Relaxed structures from a DFT study of these cases:
- P on Si's site with added H near the interface of HfO2/SiO2 on Si(001)
- P on Si's site near the interface of HfO2/SiO2 on Si(001)

They can include metastable forms and reference structures, such as a clean host or a free molecule. Learned potentials proposed many of the starting structures, and made any amorphous part.

A periodic cell (H4Hf33O130PSi121, charge +1), relaxed in r2SCAN:
289
Lattice="10.8885 0 0 0 10.8885 0 1.0762 -0.3654 37.9438" pbc="T T T"
O 2.861 2.732 0.148
O 8.322 8.115 0.202
Si 9.467 9.269 0.244
Si 4.041 3.857 0.268
Si 1.596 1.736 0.4
Si 2.011 7.046 0.354
Si 4.112 9.388 0.398
Si 7.519 1.797 0.545
Si 7.205 6.97 0.478
Si 9.192 3.578 0.584
Si 0.249 8.146 1.524
Si 2.832 0.052 1.595
Si 5.684 2.78 1.635
Si 8.491 0.021 1.699
Si 3.036 5.463 1.706
Si 5.639 8.195 1.729
Si 0.106 2.765 1.841
Si 8.316 5.382 1.778
Si 4.278 1.376 2.956
Si 9.792 6.792 2.977
Si 1.535 9.53 2.978
Si 7.04 9.572 3.029
Si 6.935 4.102 3.14
Si 1.568 4.159 3.054
Si 4.348 6.805 3.113
Si 9.788 1.295 3.179
Si 5.633 0.025 4.368
Si 2.935 2.736 4.36
Si 8.354 2.705 4.427
Si 0.219 5.489 4.426
Si 2.915 8.19 4.37
Si 8.409 8.162 4.353
Si 5.653 5.464 4.517
Si 0.262 10.835 4.477
Si 4.287 9.54 5.747
Si 1.613 1.368 5.772
Si 6.985 1.36 5.766
Si 4.26 4.077 5.784
Si 9.739 4.089 5.76
Si 1.572 6.847 5.767
Si 7.065 6.831 5.791
Si 9.741 9.494 5.777
Si 8.363 -0.01 7.099
Si 0.22 2.726 7.119
Si 5.639 2.723 7.127
Si 2.92 5.472 7.115
Si 5.662 8.185 7.122
Si 2.951 0.012 7.151
Si 8.4 5.443 7.156
Si 0.21 8.161 7.154
Si 9.725 1.349 8.457
Si 4.316 1.372 8.513
Si 1.576 4.114 8.47
Si 7.001 4.075 8.486
Si 4.296 6.808 8.482
Si 9.749 6.809 8.528
Si 1.573 9.524 8.498
Si 7.028 9.539 8.487
Si 11.055 -0.024 9.834
Si 8.347 2.687 9.84
Si 2.957 2.782 9.826
Si 5.684 0.005 9.863
Si 5.653 5.439 9.853
Si 11.124 5.453 9.868
Si 2.955 8.174 9.861
Si 8.36 8.174 9.869
Si 1.574 1.376 11.066
Si 9.723 4.056 11.142
Si 1.609 6.811 11.237
Si 6.98 6.814 11.217
Si 4.355 9.518 11.214
Si 7.046 1.316 11.274
Si 4.324 4.1 11.261
Si 9.698 9.524 11.262
Si 2.975 0.093 12.414
Si 11.074 2.659 12.431
Si 8.393 5.47 12.525
Si 5.666 2.698 12.644
Si 2.985 5.489 12.634
Si 11.104 8.168 12.579
Si 8.314 -0.079 12.727
Si 5.671 8.159 12.666
Si 1.536 4.03 13.726
Si 1.617 9.644 13.729
Si 7.207 3.977 13.836
Si 9.779 1.325 13.898
Si 9.755 6.786 13.937
Si 4.288 1.307 13.962
Si 4.23 6.93 14.101
Si 6.978 9.437 14.2
Si 2.634 2.525 15.091
Si 10.968 5.173 15.104
Si 0.541 0.215 15.194
Si 8.766 2.956 15.247
Si 3.207 8.83 15.222
Si 5.077 10.393 15.276
Si 8.218 7.745 15.453
O 1.572 1.397 15.63
O 7.089 6.5 15.599
O 9.883 4.062 15.709
P 5.539 6.864 16.021
H 0.868 5.816 16.175
O 3.059 3.35 16.42
O 8.172 2.18 16.54
O 11.149 10.268 16.568
H 5.355 -0.071 16.676
O 2.427 8.673 16.683
O 5.064 5.559 16.799
O 8.814 8.001 16.961
Si 1.229 9.38 17.556
O 6.469 3.629 17.799
Si 7.824 2.756 18.027
Si 2.588 3.383 17.975
O 10.034 5.9 17.989
O 1.062 3.973 18.087
Si 5.31 4.694 18.16
Si 9.739 7.477 18.212
O 11.154 8.261 18.205
O 9.206 3.481 18.508
O 2.682 1.894 18.568
O 3.831 4.219 18.639
Si 10.496 4.49 18.672
O 1.912 10.277 18.706
O 7.347 1.584 19.002
O 5.964 5.588 19.326
Si 2.055 0.777 19.548
O 8.962 7.724 19.634
O 0.566 1.326 19.909
O 6.651 10.108 19.987
O 10.72 4.755 20.233
Si 7.505 0.589 20.264
O 9.113 0.328 20.377
O 2.927 0.589 20.883
Si 6.392 5.21 20.851
Si 10.366 1.071 21.056
O 7.832 4.544 21.093
Si 9.186 8.01 21.227
Hf 5.991 8.838 21.332
O 5.28 4.175 21.451
O 6.387 6.691 21.528
O 10.374 8.968 21.535
O 7.082 1.227 21.673
O 3.251 5.775 21.663
O 10.015 2.449 21.907
Hf 9.715 4.491 21.857
O 4.141 8.25 21.865
O 9.313 6.608 22.089
O 1.544 7.713 22.141
O 7.859 8.609 22.06
O 2.851 3.157 22.173
Si 3.882 4.385 22.205
O 10.986 0.291 22.336
Si 3.009 7.206 22.366
O 5.37 10.311 22.588
Hf 3.149 1.051 22.805
Hf 0.678 9.247 23.111
O 11.292 4.841 23.153
O 2.564 9.972 23.286
Hf 7.579 6.674 23.356
Hf 6.572 0.87 23.562
O 4.9 1.985 23.6
O 1.574 1.824 23.723
O 6.467 5.039 23.818
O 3.829 4.625 23.858
Hf 10.421 1.551 23.97
O 8.399 2.006 24.017
O 8.856 4.89 23.958
O 3.342 7.233 24.041
O 5.872 7.649 24.045
Hf 4.422 9.219 24.138
Hf 1.837 3.841 24.181
Hf 10.426 6.052 24.748
O 11.459 7.844 24.651
O 10.627 10.612 24.736
O 8.732 7.481 24.802
O 6.209 10.166 24.902
Hf 7.494 3.631 25.019
Hf 5.033 5.947 24.987
O 3.705 0.354 25.051
O 10.993 3.09 25.26
O 1.375 5.496 25.475
O 6.575 1.69 25.562
Hf 4.537 2.219 25.736
O 2.708 3.022 25.9
O 5.579 4.032 25.925
Hf 2.148 7.334 26.011
O 3.707 8.79 26.035
O 6.697 6.285 26.321
O 3.753 6.045 26.508
O 8.591 9.787 26.532
O 9.785 6.009 26.619
Hf 6.805 -0.235 26.772
O 1.444 0.79 26.848
Hf 8.289 7.605 26.798
Hf 10.51 10.435 26.792
O 7.988 3.773 26.91
O 1.268 9.132 26.868
Hf 3.006 10.489 26.908
O 9.914 1.469 27.03
Hf 0.927 2.729 27.162
O 4.681 0.895 27.354
O 6.488 8.82 27.561
Hf 6.501 4.929 27.895
O 9.961 7.958 28.03
O 1.935 6.917 28.071
O 7.258 1.143 28.2
O 10.38 3.925 28.207
O 2.234 3.802 28.319
Hf 8.866 2.506 28.38
O 4.898 3.669 28.442
Hf 3.366 5.485 28.491
O 8.012 6.185 28.553
Hf 9.944 5.865 28.758
O 5.214 6.395 28.849
O 2.76 9.733 28.864
O 10.612 10.348 28.874
Hf 0.825 8.524 28.978
Hf 5.589 1.89 29.207
O 0.916 1.879 29.347
O 7.289 3.483 29.406
Hf 5.756 8.335 29.393
O 5.398 10.489 29.657
O 3.72 1.516 29.9
O 11.062 6.947 30.117
Hf 2.348 2.98 30.201
O 9.269 1.893 30.275
O 2.898 5.123 30.38
O 7.371 8.21 30.372
Hf 3.595 10.371 30.519
Hf 10.89 0.502 30.585
O 9.527 4.676 30.744
O 4.392 8.478 30.89
O 0.915 9.373 30.885
O 5.844 2.508 31.239
Hf 7.92 3.254 31.395
O 1.935 0.87 31.606
O 1.047 3.7 31.654
Si 7.701 8.415 31.94
Si 10.569 4.515 31.96
O 3.495 3.391 32.07
O 7.063 4.936 32.077
Hf 11.155 7.877 32.134
O 9.163 7.856 32.207
O 9.872 0.1 32.276
O 2.386 7.222 32.26
O 7.45 9.963 32.309
Si 4.822 2.606 32.511
Hf 2.506 5.195 32.455
O 7.802 1.719 32.635
O 11.226 5.826 32.626
O 3.2 9.847 32.699
O 6.492 7.6 32.76
Si 8.399 0.255 32.917
O 4.249 1.126 32.891
O 4.714 5.952 32.945
Si 2.736 0.484 32.992
Hf 4.047 7.963 32.956
O 9.754 3.601 33.066
Si 6.364 5.947 33.091
O 5.433 3.321 33.846
O 11.193 8.723 33.93
O 1.915 0.785 34.315
O 2.425 5.202 34.421
O 8.255 0.069 34.543
O 7.175 5.841 34.506
Si 9.974 3.445 34.723
O 3.406 7.624 34.819
O 11.499 2.891 35.074
O 9.249 7.471 35.247
O 3.479 2.544 35.337
O 8.783 2.515 35.264
O 9.629 4.917 35.286
Si 1.946 1.964 35.435
Si 5.106 2.8 35.368
Si 2.432 6.458 35.434
Si 10.748 8.14 35.355
Si 7.804 1.246 35.55
O 6.191 1.575 35.526
Si 8.476 6.063 35.464
O 11.816 6.987 35.742
O 5.434 3.809 36.615
O 10.797 9.228 36.599
O 1.854 1.274 36.905
O 2.865 5.885 36.9
O 7.855 5.997 36.969
O 8.149 0.778 37.053
H 5.84 9.594 37.135
H 10.767 3.644 37.208
O 4.105 7.886 37.877

A periodic cell (H4Hf33O130PSi121, charge +1), relaxed in r2SCAN:
289
Lattice="10.8885 0 0 0 10.8885 0 1.0762 -0.3654 37.9438" pbc="T T T"
O 2.868 2.71 0.15
O 8.331 8.095 0.206
Si 4.048 3.836 0.278
Si 9.476 9.249 0.255
Si 1.602 1.716 0.406
Si 2.017 7.027 0.362
Si 4.118 9.369 0.414
Si 7.212 6.951 0.487
Si 7.525 1.78 0.555
Si 9.196 3.561 0.598
Si 0.257 8.126 1.535
Si 2.836 0.033 1.607
Si 5.689 2.76 1.647
Si 8.497 0.002 1.706
Si 3.042 5.443 1.713
Si 5.646 8.174 1.74
Si 0.113 2.744 1.849
Si 8.319 5.364 1.793
Si 4.284 1.356 2.97
Si 9.798 6.773 2.992
Si 1.543 9.509 2.994
Si 7.049 9.553 3.041
Si 1.575 4.137 3.065
Si 4.355 6.782 3.125
Si 9.796 1.274 3.19
Si 6.939 4.081 3.157
Si 5.642 0.004 4.38
Si 2.941 2.716 4.372
Si 8.362 2.684 4.439
Si 0.227 5.467 4.437
Si 8.417 8.145 4.366
Si 2.925 8.166 4.384
Si 5.658 5.445 4.535
Si 0.269 10.814 4.491
Si 1.619 1.349 5.789
Si 6.994 1.339 5.782
Si 4.261 4.056 5.803
Si 9.748 4.068 5.775
Si 1.581 6.821 5.782
Si 7.073 6.815 5.807
Si 4.299 9.519 5.763
Si 9.747 9.475 5.796
Si 8.374 -0.027 7.117
Si 0.226 2.704 7.136
Si 5.648 2.703 7.14
Si 2.919 5.445 7.139
Si 5.675 8.169 7.143
Si 2.964 -0.008 7.162
Si 8.409 5.426 7.168
Si 0.219 8.135 7.165
Si 9.729 1.335 8.483
Si 4.328 1.351 8.531
Si 1.571 4.088 8.503
Si 7.011 4.056 8.499
Si 4.306 6.783 8.495
Si 9.764 6.782 8.546
Si 1.582 9.502 8.505
Si 7.042 9.526 8.515
Si 11.07 -0.047 9.838
Si 2.965 2.752 9.845
Si 5.706 0.001 9.887
Si 8.354 2.679 9.858
Si 5.66 5.418 9.864
Si 11.114 5.418 9.907
Si 2.962 8.149 9.864
Si 8.387 8.154 9.885
Si 1.575 1.349 11.088
Si 9.687 4.051 11.207
Si 1.607 6.796 11.246
Si 7.001 6.79 11.223
Si 4.357 9.507 11.209
Si 7.041 1.338 11.312
Si 4.331 4.075 11.278
Si 9.723 9.51 11.281
Si 2.978 0.051 12.423
Si 11.071 2.63 12.439
Si 8.35 5.45 12.588
Si 2.984 5.464 12.633
Si 11.126 8.149 12.602
Si 5.706 8.161 12.639
Si 8.344 -0.068 12.713
Si 5.665 2.7 12.686
Si 1.532 4.005 13.732
Si 1.696 9.566 13.777
Si 9.802 1.297 13.932
Si 4.283 1.272 13.963
Si 7.041 4.082 14.048
Si 9.752 6.78 13.954
Si 4.274 6.906 14.065
Si 7.004 9.46 14.178
Si 2.624 2.479 15.084
Si 10.959 5.156 15.106
Si 0.567 0.152 15.186
Si 8.766 2.922 15.239
P 5.869 5.738 15.28
Si 3.3 8.757 15.294
Si 5.116 10.381 15.292
Si 8.249 7.819 15.455
O 1.572 1.358 15.643
O 9.863 4.056 15.708
O 7.029 6.691 15.748
H 0.864 5.795 16.177
O 3.065 3.317 16.402
O 8.231 2.119 16.552
O 5.131 5.413 16.633
O 11.18 10.214 16.574
H 5.409 -0.07 16.686
O 2.485 8.638 16.735
O 8.859 8.035 16.959
Si 1.265 9.355 17.574
O 6.525 3.586 17.751
Si 7.878 2.712 18.024
Si 2.603 3.379 17.956
O 10.03 5.895 17.984
O 1.085 3.983 18.078
Si 5.357 4.641 18.09
Si 9.765 7.479 18.214
O 11.195 8.235 18.232
O 9.242 3.46 18.509
O 2.706 1.909 18.588
O 3.864 4.234 18.571
Si 10.516 4.491 18.667
O 1.942 10.28 18.706
O 7.364 1.573 19.015
O 5.992 5.57 19.238
Si 2.073 0.778 19.551
O 8.976 7.73 19.625
O 0.579 1.318 19.904
O 6.657 10.097 19.985
O 10.741 4.756 20.226
Si 7.52 0.57 20.272
O 9.128 0.31 20.373
Si 6.4 5.214 20.787
O 2.943 0.584 20.886
Si 10.378 1.062 21.05
O 7.838 4.546 21.046
Si 9.192 8.008 21.221
Hf 5.99 8.834 21.335
O 5.28 4.191 21.395
O 6.391 6.69 21.47
O 10.375 8.967 21.54
O 3.246 5.774 21.647
O 7.1 1.207 21.68
Hf 9.717 4.483 21.841
O 4.137 8.246 21.842
O 10.017 2.442 21.893
O 9.318 6.599 22.071
O 1.543 7.711 22.138
O 7.862 8.598 22.054
O 2.872 3.15 22.157
Si 3.893 4.387 22.181
O 10.999 0.289 22.331
Si 3.009 7.204 22.355
O 5.364 10.312 22.589
Hf 3.166 1.047 22.806
O 11.296 4.828 23.138
Hf 0.683 9.245 23.112
Hf 7.582 6.664 23.33
O 2.571 9.967 23.286
Hf 6.579 0.859 23.569
O 4.914 1.985 23.601
O 1.585 1.824 23.711
O 3.841 4.627 23.834
O 6.471 5.034 23.797
O 8.861 4.877 23.935
Hf 10.431 1.55 23.964
O 8.407 1.999 24.014
O 3.346 7.233 24.03
O 5.874 7.642 24.008
Hf 4.423 9.215 24.137
Hf 1.85 3.838 24.168
O 11.458 7.838 24.647
Hf 10.429 6.042 24.734
O 10.636 10.612 24.731
O 8.729 7.462 24.784
O 6.216 10.153 24.903
O 3.714 0.35 25.048
Hf 7.499 3.625 25.006
Hf 5.04 5.942 24.972
O 11.004 3.086 25.251
O 1.382 5.491 25.458
O 6.585 1.681 25.563
Hf 4.547 2.212 25.743
O 2.718 3.021 25.887
O 5.586 4.029 25.906
Hf 2.152 7.326 26.005
O 3.714 8.782 26.031
O 6.7 6.28 26.307
O 3.759 6.036 26.495
O 8.601 9.776 26.523
O 9.791 6.002 26.605
Hf 6.813 -0.246 26.774
O 1.456 0.785 26.843
Hf 8.297 7.594 26.786
Hf 10.518 10.43 26.788
O 7.994 3.765 26.897
O 1.276 9.125 26.863
Hf 3.014 10.48 26.909
O 9.924 1.464 27.026
Hf 0.936 2.723 27.155
O 4.692 0.879 27.352
O 6.501 8.809 27.56
Hf 6.507 4.92 27.882
O 9.969 7.947 28.023
O 1.941 6.907 28.063
O 7.27 1.133 28.197
O 10.388 3.921 28.199
O 2.245 3.79 28.312
Hf 8.875 2.502 28.377
O 4.91 3.65 28.418
Hf 3.371 5.476 28.483
O 8.018 6.178 28.539
Hf 9.951 5.859 28.753
O 5.221 6.382 28.839
O 2.766 9.725 28.863
O 10.619 10.339 28.869
Hf 0.83 8.516 28.976
Hf 5.6 1.881 29.206
O 0.924 1.872 29.342
O 7.297 3.478 29.399
Hf 5.766 8.321 29.392
O 5.41 10.478 29.653
O 3.73 1.507 29.895
O 11.069 6.939 30.111
Hf 2.357 2.97 30.198
O 9.277 1.886 30.269
O 2.911 5.111 30.372
O 7.379 8.194 30.374
Hf 3.607 10.361 30.518
Hf 10.899 0.494 30.582
O 9.536 4.669 30.74
O 4.402 8.468 30.887
O 0.917 9.365 30.882
O 5.851 2.505 31.236
Hf 7.927 3.248 31.393
O 1.943 0.862 31.601
O 1.056 3.694 31.648
Si 7.71 8.404 31.942
Si 10.577 4.507 31.957
O 3.503 3.382 32.068
O 7.073 4.929 32.079
Hf 11.164 7.87 32.138
O 9.172 7.845 32.205
O 9.88 0.095 32.272
O 2.395 7.214 32.256
O 7.46 9.954 32.306
Si 4.83 2.598 32.511
Hf 2.516 5.187 32.454
O 7.809 1.71 32.627
O 11.236 5.818 32.621
O 3.207 9.837 32.693
O 6.501 7.591 32.764
Si 8.407 0.248 32.916
O 4.258 1.116 32.882
O 4.723 5.944 32.943
Si 2.743 0.475 32.988
Hf 4.055 7.953 32.958
O 9.764 3.592 33.063
Si 6.373 5.938 33.095
O 5.439 3.31 33.848
O 11.197 8.712 33.934
O 1.924 0.774 34.313
O 2.435 5.193 34.417
O 8.264 0.062 34.541
O 7.182 5.831 34.511
Si 9.982 3.434 34.723
O 3.413 7.613 34.818
O 11.507 2.878 35.074
O 9.256 7.459 35.25
O 3.487 2.531 35.337
O 8.789 2.506 35.258
O 9.638 4.907 35.283
Si 1.954 1.95 35.439
Si 5.114 2.787 35.373
Si 2.441 6.445 35.436
Si 10.755 8.127 35.361
O 6.2 1.562 35.523
Si 8.483 6.051 35.47
Si 7.813 1.236 35.553
O 11.823 6.972 35.738
O 5.441 3.791 36.622
O 10.806 9.21 36.608
O 1.862 1.259 36.907
O 2.873 5.873 36.902
O 7.866 5.979 36.975
O 8.16 0.771 37.055
H 10.764 3.626 37.218
H 5.849 9.578 37.152
O 4.112 7.868 37.885

A periodic cell (H4Hf33O130PSi121, charge +1), relaxed in r2SCAN:
289
Lattice="10.8885 0 0 0 10.8885 0 1.0762 -0.3654 37.9438" pbc="T T T"
O 2.922 2.641 0.132
O 8.392 8.028 0.201
Si 4.084 3.785 0.268
Si 2.059 6.976 0.347
Si 9.515 9.203 0.253
Si 1.642 1.663 0.387
Si 4.176 9.303 0.4
Si 7.563 1.728 0.537
Si 7.256 6.901 0.481
Si 9.245 3.499 0.585
Si 0.306 8.075 1.52
Si 5.733 2.706 1.63
Si 2.885 10.857 1.579
Si 3.08 5.382 1.697
Si 5.699 8.113 1.739
Si 8.534 10.834 1.691
Si 0.162 2.682 1.84
Si 8.367 5.303 1.771
Si 4.339 1.285 2.944
Si 9.855 6.705 2.968
Si 1.607 9.438 2.976
Si 7.106 9.486 3.032
Si 6.998 4.012 3.134
Si 1.631 4.066 3.052
Si 4.417 6.698 3.106
Si 9.851 1.2 3.171
Si 8.478 8.071 4.347
Si 3.001 2.638 4.352
Si 8.418 2.611 4.412
Si 0.283 5.396 4.415
Si 2.992 8.082 4.355
Si 5.698 10.822 4.359
Si 5.722 5.36 4.521
Si 0.328 10.737 4.469
Si 9.811 3.985 5.743
Si 4.369 9.425 5.73
Si 1.686 1.263 5.765
Si 7.061 1.26 5.754
Si 4.334 3.959 5.787
Si 1.658 6.734 5.753
Si 7.144 6.729 5.785
Si 9.818 9.389 5.776
Si 0.285 2.617 7.103
Si 5.713 2.595 7.129
Si 2.99 5.349 7.113
Si 8.493 5.344 7.143
Si 0.308 8.05 7.133
Si 5.745 8.079 7.117
Si 3.029 10.771 7.123
Si 8.445 10.785 7.085
Si 4.4 1.196 8.502
Si 9.806 1.243 8.46
Si 1.646 3.976 8.466
Si 7.088 3.968 8.452
Si 4.362 6.701 8.467
Si 9.886 6.684 8.512
Si 1.651 9.417 8.491
Si 7.129 9.432 8.472
Si 2.998 2.574 9.779
Si 8.43 2.596 9.814
Si 5.731 5.33 9.802
Si 8.535 8.098 9.81
Si 11.149 10.755 9.838
Si 0.351 5.322 9.896
Si 3.015 8.057 9.861
Si 5.771 10.725 9.883
Si 1.663 1.202 11.14
Si 4.385 3.895 11.117
Si 7.16 6.714 11.066
Si 7.126 1.214 11.228
Si 9.813 3.936 11.151
Si 1.703 6.714 11.294
Si 4.422 9.337 11.255
Si 9.85 9.407 11.294
Si 8.473 5.386 12.443
Si 3.063 -0.101 12.514
Si 11.143 2.535 12.458
Si 5.727 2.579 12.538
Si 3.126 5.264 12.542
Si 5.864 7.932 12.589
Si 11.203 8.045 12.711
Si 8.422 10.746 12.656
Si 1.558 3.99 13.741
Si 6.951 4.176 13.729
P 5.042 6.005 13.701
Si 4.336 1.295 13.95
Si 1.844 9.398 13.947
Si 9.79 1.264 13.959
Si 9.637 6.742 13.988
Si 7.019 9.437 14.098
Si 2.66 2.495 15.104
Si 10.906 5.143 15.074
Si 0.619 0.109 15.235
Si 8.606 2.995 15.172
Si 5.231 10.485 15.301
Si 8.081 7.859 15.516
O 1.639 1.322 15.609
O 9.805 4.021 15.63
Si 3.511 8.798 15.659
Si 5.034 6.879 15.787
O 6.657 7.121 15.937
H 0.811 5.748 16.164
O 3.032 3.334 16.443
O 7.968 2.289 16.488
H 5.759 0.072 16.611
O 11.191 10.282 16.668
O 4.677 5.82 16.943
O 8.848 8.102 16.942
O 2.578 8.872 17.018
O 6.324 3.839 17.692
Si 1.22 9.441 17.733
O 9.964 5.943 17.944
Si 7.645 2.907 17.969
Si 2.494 3.392 17.981
O 0.956 3.971 18.044
Si 5.123 4.837 18.16
Si 9.719 7.522 18.204
O 11.167 8.239 18.247
O 9.066 3.567 18.438
O 2.578 1.898 18.564
Si 10.395 4.521 18.627
O 3.704 4.233 18.692
O 7.149 1.776 18.996
O 1.721 10.331 18.965
O 5.818 5.678 19.343
O 8.917 7.781 19.611
Si 1.958 0.889 19.656
O 11.393 1.521 20.012
O 6.568 10.253 19.976
Si 7.387 0.762 20.243
O 10.626 4.781 20.187
O 9.008 0.537 20.311
Si 6.31 5.312 20.849
O 2.883 0.73 20.953
Si 10.246 1.213 21.085
O 7.765 4.666 21.073
Si 9.139 8.103 21.2
Hf 5.939 8.959 21.319
O 5.225 4.266 21.479
O 6.323 6.8 21.519
O 10.332 9.062 21.481
O 6.992 1.358 21.68
O 3.204 5.877 21.658
Hf 9.651 4.601 21.845
O 4.093 8.357 21.878
O 9.909 2.569 21.966
O 7.81 8.714 22.024
O 9.266 6.713 22.083
O 1.493 7.816 22.128
O 2.79 3.264 22.217
Si 3.826 4.49 22.224
O 10.81 0.376 22.354
Si 2.956 7.306 22.361
O 5.321 10.41 22.591
Hf 3.098 1.156 22.872
O 11.237 4.942 23.139
Hf 11.496 9.342 23.095
Hf 7.521 6.767 23.34
O 2.488 10.069 23.296
Hf 6.508 0.969 23.577
O 4.851 2.099 23.643
O 1.48 1.906 23.713
O 6.414 5.137 23.809
O 3.766 4.745 23.87
O 8.799 4.974 23.944
Hf 10.34 1.632 24.005
O 8.323 2.083 24.037
O 3.284 7.333 24.036
O 5.824 7.739 24.05
Hf 4.367 9.303 24.128
Hf 1.775 3.929 24.175
O 11.402 7.927 24.631
O 10.581 -0.208 24.744
Hf 10.369 6.134 24.737
O 8.676 7.555 24.798
O 6.158 10.246 24.899
Hf 7.437 3.721 25.014
Hf 4.989 6.039 24.988
O 3.655 0.442 25.054
O 10.936 3.191 25.266
O 1.323 5.584 25.465
O 6.52 1.764 25.591
Hf 4.499 2.301 25.79
O 2.656 3.093 25.883
O 5.532 4.119 25.912
Hf 2.096 7.413 25.992
O 3.664 8.866 26.027
O 6.66 6.339 26.324
O 3.701 6.124 26.502
O 8.545 9.842 26.535
O 9.736 6.073 26.613
Hf 6.749 -0.186 26.773
O 1.403 0.853 26.844
Hf 8.243 7.662 26.799
Hf 10.463 10.491 26.789
O 7.946 3.828 26.905
O 1.22 9.189 26.867
Hf 2.961 10.548 26.915
O 9.873 1.53 27.007
Hf 0.886 2.791 27.152
O 4.651 0.915 27.363
O 6.449 8.859 27.558
Hf 6.458 4.97 27.89
O 9.911 8.009 28.042
O 1.887 6.976 28.064
O 7.235 1.179 28.201
O 10.341 3.978 28.203
O 2.202 3.855 28.306
Hf 8.828 2.556 28.373
O 4.872 3.659 28.389
Hf 3.305 5.552 28.474
O 7.966 6.228 28.556
Hf 9.899 5.914 28.755
O 5.169 6.42 28.84
O 2.718 9.779 28.863
O 10.577 10.402 28.872
Hf 11.666 8.572 28.977
Hf 5.569 1.917 29.21
O 0.892 1.93 29.341
O 7.256 3.525 29.405
Hf 5.733 8.358 29.392
O 5.377 10.509 29.654
O 3.697 1.542 29.896
O 11.029 6.982 30.113
Hf 2.337 3.018 30.184
O 9.243 1.933 30.264
O 2.891 5.153 30.368
O 7.345 8.221 30.375
Hf 3.574 10.395 30.515
Hf 10.87 0.546 30.579
O 9.504 4.704 30.752
O 4.366 8.497 30.881
O 0.88 9.405 30.883
O 5.827 2.533 31.235
Hf 7.9 3.281 31.393
O 1.915 0.89 31.6
O 1.036 3.73 31.637
Si 7.681 8.44 31.939
Si 10.554 4.535 31.958
O 3.483 3.416 32.062
O 7.051 4.963 32.079
Hf 11.136 7.9 32.132
O 9.145 7.889 32.211
O 9.854 0.131 32.262
O 2.369 7.243 32.255
O 7.427 9.994 32.286
Hf 2.491 5.217 32.444
Si 4.805 2.625 32.508
O 7.784 1.745 32.633
O 11.21 5.847 32.622
O 3.183 9.862 32.69
O 6.478 7.628 32.771
Si 8.38 0.278 32.902
O 4.231 1.143 32.876
O 4.705 5.974 32.941
Si 2.718 0.499 32.982
Hf 4.03 7.98 32.955
O 9.759 3.602 33.065
Si 6.354 5.972 33.096
O 5.426 3.322 33.846
O 11.191 8.721 33.939
O 1.906 0.785 34.312
O 2.423 5.195 34.406
O 8.253 0.066 34.523
O 7.172 5.854 34.508
Si 9.981 3.436 34.721
O 3.398 7.621 34.818
O 11.506 2.885 35.08
O 3.484 2.536 35.339
O 8.794 2.503 35.264
O 9.632 4.908 35.281
O 9.253 7.461 35.253
Si 1.953 1.954 35.44
Si 5.113 2.786 35.366
Si 2.436 6.442 35.429
Si 10.755 8.122 35.36
Si 7.814 1.232 35.545
O 6.201 1.561 35.516
Si 8.479 6.053 35.463
O 11.819 6.963 35.739
O 5.455 3.78 36.62
O 10.82 9.198 36.612
O 1.879 1.242 36.901
O 2.88 5.846 36.883
O 8.171 0.741 37.038
O 7.869 5.961 36.971
H 5.917 9.504 37.141
H 10.816 3.57 37.209
O 4.178 7.796 37.874
